| compound | symmetry | theory | remark | result |
|---|---|---|---|---|
| MgGa2O4 | Cmcm | r2SCAN+D4 | doubtful | hole mass (harmonic mean over directions) 1.546 m_e |
| PbMnBr2I2 | C2/m, No. 12 | HSE06+D3(BJ) | doubtful | hole mass (harmonic mean over directions) 0.535 m_e |
| KInW2O8 | P-3m1, No. 164 | DFT-r2SCAN | doubtful | hole mass (harmonic mean over directions) 2.772 m_e |
| SrAl2Ga2S7 | P-1, No. 2 | DFT-r2SCAN | doubtful | hole mass (harmonic mean over directions) 1.112 m_e |
| InSbCl6 | P312, No. 149 | BEEF-vdW | - | hole mass (harmonic mean over directions) 3.351 m_e; shear modulus (Hill average) 4.74 GPa; Young's modulus (Hill average) 12.65 GPa; elastic constant C11 31.16 GPa; elastic constant C12 14.84 GPa |
| PbGaAlTe4 | P4/nbm, No. 125 | mTASK | - | hole mass (harmonic mean over directions) 0.499 m_e |
| LiCd2InTeSe3 | Cm, No. 8 | DFT-r2SCAN | - | hole mass (harmonic mean over directions) 0.387 m_e; highest zone-centre vibration of the computed cell 326.3 cm⁻¹; energy of mixing from LiCd2InTe4 and LiCd2InSe4 in the I-42m structure 7.480 meV/atom |
| Sc2Ga3AlN6 | Cmmm, No. 65 | DFT (LDA) | - | hole mass (harmonic mean over directions) 0.394 m_e |
| Ca3SbIBr2 | P4/mmm, No. 123 | DFT (LDA) | - | hole mass (harmonic mean over directions) 0.290 m_e |
| In2Al2GaP4As | Imm2, No. 44 | DFT-r2SCAN | - | hole mass (harmonic mean over directions) 0.344 m_e; highest zone-centre vibration of the computed cell 436.2 cm⁻¹; energy of mixing from In2Al3P4As and In2Ga3P4As in the Imm2 structure -2.901 meV/atom |
| Li4NCl | R-3m, No. 166 | DFT-PBEsol | doubtful | hole mass (harmonic mean over directions) 0.967 m_e |
| Ca2PdO4 | Cmmm, No. 65 | DFT (LDA) | doubtful | hole mass (harmonic mean over directions) 1.740 m_e |
| AlAsO4 | Cmcm | DFT-r2SCAN | doubtful | hole mass (harmonic mean over directions) 2.722 m_e |
| BaBiSbO6 | P312, No. 149 | DFT-r2SCAN | doubtful | hole mass (harmonic mean over directions) 5.186 m_e |
| NaAgHgSiTe4 | I-4, No. 82 | HISS | doubtful | hole mass (harmonic mean over directions) 0.448 m_e |
| CsKS | P4/nmm, No. 129 | MVS | - | hole mass (harmonic mean over directions) 1.999 m_e |
| Ca2MnI6 | P-31m, No. 162 | rVV10 | doubtful | hole mass (harmonic mean over directions) 0.945 m_e |
| B4AsP3 | Cm | DFT-PBEsol | - | hole mass (harmonic mean over directions) 0.350 m_e; shear modulus (Hill average) 154.2 GPa; Young's modulus (Hill average) 351.3 GPa; highest zone-centre vibration of the computed cell 785.0 cm⁻¹; energy of mixing from BAs and BP in the P63mc structure 12.25 meV/atom; Poisson's ratio (Hill average) 0.140 |
| Cu2InAlO4 | P2/m, No. 10 | DFT-r2SCAN | doubtful | hole mass (harmonic mean over directions) 1.163 m_e |
| Pb5SnTe6 | C2/m, No. 12 | DFT (LDA) | - | hole mass (harmonic mean over directions) 0.108 m_e |
| MoGaOCl4 | C2, No. 5 | rVV10 | - | hole mass (harmonic mean over directions) 1.137 m_e; largest spin moment on one atom 0.455 μB |
| CsRb3O4 | C2, No. 5 | DFT-r2SCAN | doubtful | hole mass (harmonic mean over directions) 7.158 m_e |
| Cs4Ca4SbPAs2 | I4mm, No. 107 | optPBE-vdW | doubtful | hole mass (harmonic mean over directions) 1.344 m_e |
| Ca2Mg2AsSe2Cl | Imm2 | r2SCAN+rVV10 | - | hole mass (harmonic mean over directions) 0.618 m_e; energy of mixing from Ca4AsSe2Cl and Mg4AsSe2Cl in the I4/mmm structure 36.63 meV/atom |
| RbAgS | P63/mmc | DFT-PBEsol | doubtful: the gap is so narrow that the bands may be inverted | hole mass (harmonic mean over directions) 0.130 m_e |
| MgLu2O4 | Imma, No. 74 | BEEF-vdW | doubtful | hole mass (harmonic mean over directions) 2.089 m_e |
| Y3Sc2Al2N7 | R-3m, No. 166 | DFT-r2SCAN | - | hole mass (harmonic mean over directions) 0.473 m_e |
| CdZn5Se2Te4 | P3m1 | DFT (LDA) | - | hole mass (harmonic mean over directions) 0.200 m_e |
| Sr4Zr3PbO12 | Im-3m | DFT-PBEsol | doubtful | hole mass (harmonic mean over directions) 1.248 m_e |
| AlScIn2N4 | Cmmm, No. 65 | DFT-r2SCAN | doubtful | hole mass (harmonic mean over directions) 0.467 m_e |
| HfZrTaNb5S12 | P1, No. 1 | TM | doubtful | hole mass (harmonic mean over directions) 3.696 m_e |
| LiIrS2 | P63/mmc | DFT-r2SCAN | - | hole mass (harmonic mean over directions) 1.172 m_e |